amorphous ternary oxide containing indium and gallium in a mole ratio of 1 to 2, Ga atom (bonded to 4 O at 1.77 to 1.92 Å), defect-free quenched configuration #8 by r²SCAN with semicore states (remark: such values missed their lab check; a learned potential made the glass) -> gallium-71 quadrupolar coupling C_Q 24.3 MHz
amorphous ternary oxide containing indium and gallium in a mole ratio of 1 to 1, Ga atom (bonded to 4 O; 2.38 Å from the defect) at interstitial H (charge +1; as a hydroxyl; nearest metals Ga at 2.4 Å, Ga at 2.4 Å, In at 2.8 Å, In at 2.9 Å and Ga at 3.0 Å) by r2SCAN (remark: such values missed their lab check; a learned potential made the glass; includes a lasting rearrangement of the glass) -> gallium-71 quadrupolar coupling C_Q 22.1 MHz, quadrupolar asymmetry parameter ηQ 0.51
amorphous ternary oxide containing gallium and zinc in a mole ratio of 2 to 1, Ga atom (bonded to 4 O; 3.87 Å from the defect) at interstitial H (charge +1; as a hydroxyl; nearest metals Ga at 2.4 Å, Zn at 2.5 Å, Zn at 2.6 Å, Ga at 2.8 Å and Ga at 3.1 Å) by HSE06 on r²SCAN geometries (remark: such values missed their lab check; a learned potential made the glass) -> gallium-71 quadrupolar coupling C_Q 23.9 MHz
amorphous ternary oxide containing indium and gallium in a mole ratio of 1 to 5, Ga atom (bonded to 4 O; 3.37 Å from the defect) at an O vacancy holding two H (charge 0; as two H on metals; the missing O was bonded to 1 In and 2 Ga; nearest metals Ga at 1.6 Å, Ga at 2.1 Å, In at 2.4 Å, Ga at 3.2 Å and Ga at 3.6 Å) by HSE06 on r²SCAN geometries (remark: such values missed their lab check; a learned potential made the glass) -> gallium-71 quadrupolar coupling C_Q -15.6 MHz
amorphous Ga2O3, Ga atom (bonded to 4 O; 3.09 Å from the defect) at an O vacancy (charge +2; the missing O was bonded to 3 Ga; nearest metals Ga at 2.3 Å, Ga at 2.3 Å, Ga at 2.5 Å, Ga at 3.1 Å and Ga at 3.1 Å) by LAK on r²SCAN geometries (remark: such values missed their lab check; a learned potential made the glass) -> gallium-71 quadrupolar coupling C_Q 12.9 MHz
amorphous ternary oxide containing gallium and zinc in a mole ratio of 5 to 1, Ga atom (with a share of the trapped electrons; neighbours O at 1.86, 1.94, 1.97 and 2.02 Å; nearest metal Ga at 2.60 Å; 1.61 Å from the defect) at an O vacancy (charge 0; the missing O was bonded to 3 Ga; nearest metals Ga at 1.4 Å, Ga at 1.6 Å, Ga at 2.0 Å, Ga at 2.8 Å and Zn at 3.1 Å) by HSE06 on r²SCAN geometries (remark: such values missed their lab check; a learned potential made the glass) -> gallium-71 quadrupolar coupling C_Q 10.8 MHz, quadrupolar asymmetry parameter ηQ 0.46
a-InGaZnO (In:Ga:Zn = 1:4:1), Ga atom (bonded to 5 O and 1 H; to 5 O without the defect; 1.65 Å from the defect) at interstitial H (charge -1; as H on metal; nearest metals Ga at 1.6 Å, Ga at 1.6 Å, Ga at 2.5 Å, Ga at 3.1 Å and Ga at 3.3 Å) by LAK on r²SCAN geometries (remark: such values missed their lab check; a learned potential made the glass; usually not the lowest form at this charge; includes a lasting rearrangement of the glass) -> gallium-71 quadrupolar coupling C_Q 11.9 MHz
a-InGaZnO (In:Ga:Zn = 1:2:1), Ga atom (bonded to 4 O at 1.83 to 1.89 Å), defect-free quenched configuration #7 by r²SCAN with semicore states (remark: such values missed their lab check; a learned potential made the glass) -> gallium-71 quadrupolar coupling C_Q 9.9 MHz
amorphous In-Ga-Zn oxide (In:Ga:Zn = 2:3:1), Ga atom (bonded to 4 O at 1.83 to 1.87 Å), defect-free, quenched sample 6 by LAK on r²SCAN geometries (remark: such values missed their lab check; a learned potential made the glass) -> gallium-71 quadrupolar coupling C_Q 7.2 MHz
amorphous ternary oxide containing gallium and zinc in a mole ratio of 1 to 2, Ga atom (bonded to 4 O; 3.65 Å from the defect) at interstitial H (charge +1; as a hydroxyl; nearest metals Zn at 2.3 Å, Zn at 2.4 Å, Ga at 2.5 Å, Zn at 2.5 Å and Zn at 2.5 Å) by LAK on r²SCAN geometries (remark: such values missed their lab check; a learned potential made the glass) -> gallium-71 quadrupolar coupling C_Q -20.3 MHz
amorphous In-Ga-Zn oxide (In:Ga:Zn = 1:3:2), Ga atom (bonded to 4 O; 3.47 Å from the defect) at an O vacancy (charge 0; the missing O was bonded to 2 In and 1 Ga; nearest metals In at 1.3 Å, In at 1.8 Å, Ga at 2.9 Å, Zn at 3.3 Å and Zn at 3.5 Å) by HSE06 on r²SCAN geometries (remark: such values missed their lab check; a learned potential made the glass) -> gallium-71 quadrupolar coupling C_Q 10.0 MHz
amorphous Ga-Zn oxide (Ga:Zn = 1:1), Ga atom (bonded to 4 O at 1.81 to 1.90 Å), defect-free, quenched sample 6 by LAK on r²SCAN geometries (remark: such values missed their lab check; a learned potential made the glass) -> gallium-71 quadrupolar coupling C_Q -15.0 MHz